At the r²SCAN+rVV10 level, an m-Hf0.5Zr0.5O2 (001) slab in vacuum (P21/c, 6 cation layers) (2×1 cell with Hf and Zr in alternating planes, unpassivated surfaces, 2 Gd replacing Hf and 1 O vacancy per 53-Å² cell, dopants in the outer cation layer at the side with the lower vacuum level before doping) (remark: not checked against measurements) shows a solution energy (taking up bixbyite Gd2O3 and giving off monoclinic HfO2) of -0.294 eV per Gd and a change on doping in the vacuum-level step (face with the higher vacuum level before doping minus face with the lower vacuum level before doping) of 0.76 eV. According to r²SCAN+rVV10, a vacuum-separated ZrO2 (101) slab containing 6 cation planes and constructed from the tetragonal structure (space group P42/nmc) (indexed on a 3.6 × 3.6 × 5.2 Å cell, with 2 H2O taken up on each face, doped with 2 Gd for Zr and 1 O vacancy per 45 Å² cell, dopants in the outermost cation layer) (remark: not checked against measurements) has a solution energy (taking up bixbyite Gd2O3 and giving off monoclinic ZrO2) of -0.719 eV per Gd.